Simulation summary

1. tetragonal Zn$_{2}$Mn$_{2}$AsSb (P4mm): PET-OMat-S (machine-learned potential) mean atomic volume 17 Å^3/atom
2. trigonal CuAlTe$_{2}$ (P3m1): SevenNet-0 (machine-learned potential) enthalpy of formation -0.3 eV/atom